Calculated properties

Calculations on the band of the O-H stretch of hydrogen-bonded OH bonded to Hf (one mode per cell) at the reacting site before the step O-H* + MoO2Cl2 → O-MoO2Cl* + HCl on a-HfO2 surface at a coverage of 6.7 OH/nm² (supercell cross-section 1.2 nm²) with r2SCAN+rVV10 (remark: such values missed their lab check in r2SCAN+rVV10; one small patch, and a learned potential made the glass) yield an ω_harm of 3646 cm-1 and an ω_harm (D in place of H) of 2655 cm-1.